Simulation summary

Task: estimate the r²SCAN result for a nearest-neighbor V_Zn–N_O pair in ZnO (Cs geometry, charge q = -2).
Answer: average distance between the defect N atom and 3 neighboring Zn atoms 1.901 Å and total magnetic moment (spin contribution) 1 μB